First-principles data

[MACE-MPA-0 (machine-learned potential)] hexagonal HfCuZn4 (P6/mmm): lowest ω_opt(Γ) (< 0 if imaginary) = 61.87 1/cm
[PET-OMat-S (machine-learned potential)] Ca2YS3 (P-3m1): stiffness matrix element C44 = 55.09 GPa, polycrystalline Poisson's ratio ν (Hill average) = 0.231, polycrystalline longitudinal sound velocity = 6.226 km s⁻¹, transverse wave speed cT in a polycrystalline solid = 3.682 km s⁻¹, θD from elastic constants = 430.8 K
[GGA-PBEsol] orthorhombic HfZr2Co3Zn3In3 (Imm2): lowest ω_opt(Γ) (< 0 if imaginary) = 47.24 1/cm
[BEEF-vdW] tetragonal SrMgPtGe2 (I-4m2): stiffness matrix element C33 = 123.4 GPa, stiffness matrix element C44 = 43.45 GPa, polycrystalline Poisson's ratio ν (Hill average) = 0.251, polycrystalline longitudinal sound velocity = 4.049 km s⁻¹, transverse wave speed cT in a polycrystalline solid = 2.335 km s⁻¹, θD from elastic constants = 278.4 K